Calculated properties

Cs2AgIrCl6 (space group Fm-3m, no. 225) | MACE-MPA-0 (machine-learned potential) | enthalpy of formation -1.21 eV atom⁻¹
Hf2SnPtS8 (space group C2/m, no. 12) | WC (remark: doubtful: it includes the strain energy of another functional's geometry) | enthalpy of formation -0.94 eV atom⁻¹
NbCuSn (space group P63/mmc, no. 194) | DFT-LDA (remark: doubtful: it includes the strain energy of another functional's geometry) | enthalpy of formation -0.03 eV atom⁻¹
Sc2AgGa (space group Fm-3m) | GGA-PBEsol | enthalpy of formation -0.50 eV atom⁻¹